compound, space group, method, remark, result
AgNi3Fe2O4(BO3)2, Pbam, HSE06, -, largest atomic moment 4.04 μB; magnetisation 0.00 T; lead of parallel spins over the best other order -44 meV per magnetic atom
Mg2Cr2S5, Pmc21, r2SCAN+rVV10, the magnetic order is undecided, largest atomic moment 2.79 μB; magnetisation 0.43 T; lead of parallel spins over the best other order 0.0 meV per magnetic atom
MgFeGa, P4122, r2SCAN, -, largest atomic moment 2.54 μB; magnetisation 0.00 T; size of the spin polarisation at Fermi level 0.00 %; lead of parallel spins over the best other order -72 meV per magnetic atom
Sc₃TiMnP₅, No. 187, r2SCAN+rVV10, -, largest atomic moment 3.40 μB; size of the spin polarisation at Fermi level 4 %
NiPd2O3, P1, r2SCAN+U, -, largest atomic moment 1.63 μB; magnetisation 0.12 T; size of the spin polarisation at Fermi level 2 %; lead of parallel spins over the best other order -10 meV per magnetic atom
Ca3Sb, Cmcm, r2SCAN, -, largest atomic moment 0.07 μB; magnetisation 0.00 T; size of the spin polarisation at Fermi level 0.00 %; lead of parallel spins over the best other order -44 meV per magnetic atom
Fe₂PdSn, No. 63, r2SCAN, -, largest atomic moment 2.95 μB; magnetisation 1.11 T; size of the spin polarisation at Fermi level 36 %; lead of parallel spins over the best other order 14 meV per magnetic atom
rutile nickel(IV) oxide, -, r2SCAN, -, largest atomic moment 0.29 μB; magnetisation 0.18 T; size of the spin polarisation at Fermi level 66 %; lead of parallel spins over the best other order 7 meV per magnetic atom
MnFeF₆, No. 15, r2SCAN+U, -, largest atomic moment 4.08 μB; lead of parallel spins over the best other order -51.5 meV per magnetic atom
Tl₂NiGeO₅, No. 11, r2SCAN+U, -, largest atomic moment 1.70 μB; magnetisation 0.00 T; lead of parallel spins over the best other order -1 meV per magnetic atom
NbCrPt5, I4/mmm, r2SCAN, the magnetic order is undecided, largest atomic moment 3.19 μB; magnetisation 0.18 T; size of the spin polarisation at Fermi level 28 %; lead of parallel spins over the best other order -211 meV per magnetic atom
copper zirconate (CuZrO₃), No. 11, r2SCAN, -, largest atomic moment 0.57 μB; magnetisation 0.00 T
Ta₂Os₃IrAl₂, No. 224, r2SCAN, -, largest atomic moment 0.44 μB; magnetisation 0.07 T; size of the spin polarisation at Fermi level 51 %; lead of parallel spins over the best other order 9 meV per magnetic atom
FeGa₂Ge, No. 136, r2SCAN, -, largest atomic moment 1.11 μB; magnetisation 0.18 T; size of the spin polarisation at Fermi level 91 %; lead of parallel spins over the best other order 19 meV per magnetic atom
Ti₃CrMn₂C, No. 227, r2SCAN, -, largest atomic moment 2.99 μB; magnetisation 0.29 T; size of the spin polarisation at Fermi level 13 %
NaCu₂Mg₂CrV₄O₁₆, No. 12, r2SCAN, the magnetic order is undecided, largest atomic moment 2.39 μB; magnetisation 0.04 T; lead of parallel spins over the best other order -17 meV per magnetic atom